{"compound": "Al4Sb3As", "space_group": "#215", "system": "substitutional B on the Sb site (B(Sb)), ordered phase of the alloy", "method": "DD-RSH-CAM", "remark": "not converged with the cell's size; spin-orbit coupling matters here, and is left out", "(-/2-) CTL above the VBM [eV]": 0.39, "(-/2-) CTL below the CBM [eV]": 1.08}
{"compound": "single platinum atom adsorbed on a suspended GaSe monolayer", "method": "r²SCAN+rVV10", "remark": "the same atoms are lower as another defect; such values missed their lab check", "(-/2-) CTL above the VBM [eV]": 2.69, "(-/2-) CTL below the CBM [eV]": -0.10, "ε(-1/-2) vs. vacuum [eV]": -3.39}
{"compound": "S on As's site in free-standing monolayer arsenene (buckled honeycomb)", "method": "dielectric-dependent range-separated hybrid r²SCAN", "remark": "such values missed their lab check", "(+/0) CTL above the VBM [eV]": 1.19, "(+/0) CTL below the CBM [eV]": 1.90, "ε(+1/0) vs. vacuum [eV]": -5.11, "(0/-) CTL above the VBM [eV]": 2.31, "(0/-) CTL below the CBM [eV]": 0.78, "ε(0/-1) vs. vacuum [eV]": -3.99}
{"compound": "ferroelectric LiNbO3", "system": "substitutional Pt on the Li site (Pt(Li))", "method": "G0W0@r²SCAN + r²SCAN relaxation energies", "remark": "spin-orbit coupling matters here, and is left out; less sure for a partly filled d or f shell; an unsure finite-size correction; the host's gap is unsure; not converged with the cell's size; not checked against measurements", "(4+/3+) CTL above the VBM [eV]": 0.77}
{"compound": "F adatom on freestanding 1L-MoS2 (2H, biaxial strain ε = +2%)", "method": "r²SCAN+rVV10", "remark": "such values missed their lab check", "(+/0) CTL above the VBM [eV]": 0.49, "(+/0) CTL below the CBM [eV]": 0.81, "ε(+1/0) vs. vacuum [eV]": -5.53, "(0/-) CTL above the VBM [eV]": 1.02, "(0/-) CTL below the CBM [eV]": 0.27, "ε(0/-1) vs. vacuum [eV]": -4.99}
{"compound": "wurtzite ZnO", "space_group": "P63mc", "system": "Tc on Zn's site, net spin 2 μB at charge +3 and 1 μB at charge +2", "method": "HISS", "remark": "the spin is unsure; this method missed its lab check", "(3+/2+) CTL above the VBM [eV]": 1.55, "(3+/2+) CTL below the CBM [eV]": 1.91}
{"compound": "monoclinic HfO2", "system": "Ba–N defect pair (Ba(Hf)–N(O)), charge-state-specific ground-state geometry", "method": "HSE06", "remark": "not checked against measurements", "(2+/-) CTL above the VBM [eV]": 1.99, "pressure derivative of the (+2/-1) level position above the valence-band maximum [meV/GPa]": 9, "pressure coefficient of the depth of the (+2/-1) charge transition level below the conduction band edge [meV/GPa]": -8}
{"compound": "AlN", "system": "Ca–vacancy defect pair (Ca(Al)–V(Al)), net magnetization 2 μB (q = -2), 1 μB (q = -3), metastable geometry for q = -2", "method": "HISS", "remark": "the pair isn't bound at some charges; this method missed its lab check", "(2-/3-) CTL above the VBM [eV]": 3.13, "(2-/3-) CTL below the CBM [eV]": 3.49}
{"compound": "HfZrO4", "space_group": "#7", "system": "La–Mg defect pair (La(Hf)–Mg(Hf)), ordered phase of the alloy, minimum-energy defect configuration at each q", "method": "HSE06", "remark": "the pair may not be bound; its two charges lie on unlike sites or axes; not checked against measurements", "(-/3-) CTL above the VBM [eV]": 1.74, "pressure derivative of the (-1/-3) level position above the valence-band maximum [meV/GPa]": 11, "pressure coefficient of the depth of the (-1/-3) charge transition level below the conduction band edge [meV/GPa]": -1}
{"compound": "LiNbO3-type LiTaO3", "system": "Ag interstitial (Ag(i))", "method": "HSE06", "remark": "a lower state may be missing; a less sure level; less sure for a partly filled d or f shell; a charge may not be stable; the host's gap is unsure; the guest may have taken a host atom's site; this method missed its lab check", "(4+/3+) CTL above the VBM [eV]": 0.84, "(4+/3+) CTL below the CBM [eV]": 4.59, "(3+/2+) CTL above the VBM [eV]": 1.43, "(3+/2+) CTL below the CBM [eV]": 4.00, "(2+/+) CTL above the VBM [eV]": 1.60, "(2+/+) CTL below the CBM [eV]": 3.82}
{"compound": "Si", "system": "Zn–Co defect pair (Zn(Si)–Co(i)), charge-state-specific ground-state geometry", "method": "DD-r²SCAN", "remark": "the spin is unsure", "(+/0) CTL above the VBM [eV]": 0.08, "pressure derivative of the (+1/0) level position above the valence-band maximum [meV/GPa]": -4, "pressure coefficient of the depth of the (+1/0) charge transition level below the conduction band edge [meV/GPa]": -13}
{"compound": "B-Nb2O5", "space_group": "#15", "system": "substitutional Ba on the Nb site (Ba(Nb))", "method": "DD-RSH-CAM", "(3+/+) CTL above the VBM [eV]": 1.83, "(3+/+) CTL below the CBM [eV]": 2.99, "(+/0) CTL above the VBM [eV]": 1.96, "(+/0) CTL below the CBM [eV]": 2.86, "(0/-) CTL above the VBM [eV]": 2.43, "(0/-) CTL below the CBM [eV]": 2.39}